Calculated properties

UI2O8 in P21/c, No. 14, Cl_O center (site 2 of 4), 1 in 32 / DFT (PBEsol) / unit-cell parameter a 4.164 Å / unit-cell edge length b 16.07 Å / cell length c 5.878 Å / average distance from the dopant site to its nearest neighbor 2.497 Å / per-atom volume change ΔV/V0 3.158 %
FeZn2Al6 in P-62m, No. 189, V_Zn^× center, 27-atom cell, from the pure elements / hybrid DFT (HSE06) (remark: doubtful: it includes the strain energy of another functional's geometry) / formation energy E_f 1.14 eV
LiNbO3-type MgTiO3 in R3c, Mo substituting for Ti, 1 in 8 / DFT (LDA) / total spin moment ms of the cell 2 μB / maximum local spin moment 0.863 μB
Ru in Fm-3m, No. 225 / r2SCAN+SOC / density of states within about 0.2 eV of the Fermi energy 1.028 states/eV per atom / mean magnitude of the group velocity on the Fermi surface 6.970 10⁵ m/s